DFT results

TiMnGe (P-62m, hexagonal) by r2SCAN -> shear modulus 75 GPa, Young's modulus 185 GPa
Cr(SO₄)F (C2/c, monoclinic) by r2SCAN+U -> shear modulus 53 GPa, Young's modulus 128 GPa
ZnNiRuO₄ (Imm2, orthorhombic) by r2SCAN+U -> shear modulus 62 GPa, Young's modulus 167 GPa
NaBaP (P6₃/mmc, hexagonal) by r2SCAN -> shear modulus 25 GPa, Young's modulus 60 GPa
BaCa₂V₁₈O₄₈ (P-1, triclinic) by r2SCAN+U -> shear modulus 25 GPa, Young's modulus 63 GPa
Ba₅Ru₂O₁₀ (P6₃/mmc, hexagonal) by r2SCAN -> shear modulus 37 GPa, Young's modulus 97 GPa
β-CuSCN (P6₃mc, hexagonal) by r2SCAN -> shear modulus 16 GPa, Young's modulus 45 GPa
Cs2MgNbTe4 (I-42m) by r2SCAN -> shear modulus 9 GPa, Young's modulus 23 GPa
Co₁₄Ni (P4₂/mnm, tetragonal) by r2SCAN -> shear modulus 68 GPa, Young's modulus 183 GPa
ZrWB4 (P6/mmm) by r2SCAN -> shear modulus 194.2 GPa, Young's modulus 476 GPa
Fe₇CuAl₁₄ (P4/mmm, tetragonal) by r2SCAN -> shear modulus 112 GPa, Young's modulus 260 GPa
Ca2Mn3F10 (R-3m) by r2SCAN+U -> shear modulus 38 GPa, Young's modulus 101 GPa
Ca₂PdTe (Cmcm, orthorhombic) by r2SCAN -> shear modulus 20 GPa, Young's modulus 50 GPa
K₁₂Ga₅Ge₇H₄₁ (Pm, monoclinic) by r2SCAN -> shear modulus 8 GPa, Young's modulus 19 GPa
Fe₂IrB₂ (P4/mbm, tetragonal) by r2SCAN -> shear modulus 127 GPa, Young's modulus 322 GPa
LaMoN₃ (Cm, monoclinic) by r2SCAN -> shear modulus 43 GPa, Young's modulus 114 GPa